First-principles data

Formula  Symmetry  Method  Result
RbEuPS4  P2_1/m  r2SCAN+rVV10  mean Bader atomic volume of rubidium 27.9 Å^3; mean Bader atomic volume of europium 19.9 Å^3; mean Bader atomic volume of phosphorus 9.9 Å^3; mean Bader atomic volume of sulfur 30.8 Å^3
HfAgAu4  C2/m  r²SCAN  ε2^inter(3 eV) 15; ε2^inter(5 eV) 7.9